AMSET without the carriers' screening of phonons (r2SCAN's bands fitted to HSE06's, with spin-orbit coupling) gives AgZnGaS3 (space group Cm) a polar optical phonon (POP) fraction of intrinsic hole scattering at 600 K of 93 %, a p-type power factor anisotropy at 600 K (AMSET, best-axis peak over worst-axis value at the same doping) of 73.0, a maximum p-type power factor along the best axis at 600 K from AMSET of 18.9 μW/(cm K²), an AMSET-predicted p-type electrical conductivity at a carrier density of 10¹⁹ cm⁻³ and T = 600 K of 9 S/cm and an AMSET carrier mobility at a p-type doping level of 10¹⁹ cm⁻³ and T = 600 K of 6 cm²/(V s).
r2SCAN+rVV10 gives CsPt2Bi2 (space group C2/m) a crystallographic density Dx of 10.34 g/cm³, an energy relative to competing phases of -14 meV atom⁻¹, an E_coh per atom of 3.99 eV per atom and a N(EF) of 0.41 per eV per atom.
r2SCAN predicts that BaMg2O3 (space group Immm) has a κL along the highest-κ direction at 300 K (r2SCAN, BTE) of 11.16 W/(m·K).
r2SCAN+rVV10 predicts that CaBi2O5 (space group Pbca) has a crystallographic density Dx of 7.39 g/cm³, an energy relative to competing phases of 14 meV atom⁻¹ and an E_coh per atom of 4.43 eV per atom.
HSE06 gives LiNb3O8 (space group P21/c) a formation enthalpy of -2.7 eV per atom.
HSE06 gives ordered Sn0.5Ge0.5O2 (space group P2/c) a calculated smallest direct gap of 3.62 eV.
r2SCAN gives Mg3TeSe2 (space group C2/c) a net spin moment of 0.0 μB/atom.
r2SCAN+rVV10 gives K2Sb4S7 (space group C2/c) (remark: without LO-TO splitting) a highest optical phonon frequency at Γ of 342 cm⁻¹.
r2SCAN predicts that a (001)-oriented surface of NdNiGe2 (space group Cmcm) (NM calculation) has a surface formation energy of 1.1 J/m2.
r2SCAN gives K2BaBi3O9 (space group P-3m1) a root-mean-square Fermi speed ⟨v_F²⟩^(1/2) of 11.25 10⁵ m/s, a plasma frequency along the a axis of 3.52 eV, an ωp,b of 3.52 eV and an unscreened plasma frequency along c of 3.02 eV.
r2SCAN gives TcFe6Ge (space group Cmmm) a volume per atom of 12 Å³ per atom.
r2SCAN+rVV10 predicts that ordered Bi2Se1.5S1.5 (space group R3m) has a compression modulus of 35 GPa.